Computed values

TaPt2S4Se2 [P-3m1] by PBE+D3(BJ) -> DOS near E_F (about ±0.4 eV) 0.288 states/eV per atom
orthorhombic WNb₂O₈ [Cmmm] by DFT (PBE) -> formation enthalpy -2.48 eV per atom
trigonal Al₄Se₃S [P3m1], substitutional germanium impurity at the aluminum site (site 3 of 4), 1 of 16 replaced by optB88-vdW (remark: doubtful: it includes the strain energy of another functional's geometry) -> energy of substitution 2.03 eV
4H-SnS₂ [P6₃mc], isolated sheet, 1-layer slab by optB86b-vdW -> computed minimum direct energy gap 1.786 eV; vs experiment: bulk SnS2 (CdI2 type (C6), P-3m1): smallest direct gap 2.88 eV (direct transition, optical absorption)
diamond cubic Si [Fd-3m], (001) surface, 5.4 Å film, hydrogen-capped by DFT (LDA) -> surface formation energy with respect to the bulk and H₂ molecules 0.165 J m⁻²
rhombohedral Sb₂S₃ [R3̄m], isolated sheet, 1-layer slab by r2SCAN+D3(BJ) -> ionization potential (IP) 5.95 eV
Mg2CdZn3O6 [P3m1], N substituting for O (site 3 of 6), 1 in 18 by LAK -> net μ_spin per cell 1 Bohr magnetons, maximum spin magnetic moment on a single atom 0.539 Bohr magnetons
monoclinic ZrSi₂N₄ [P2₁/m] by DFT (PBE) -> density 3.824 g/cm³, mean distance to the closest neighbouring atom 1.790 Å, unit cell dimension a 7.968 Å, b 3.073 Å, cell length c 7.995 Å, conventional-cell β 115.5 °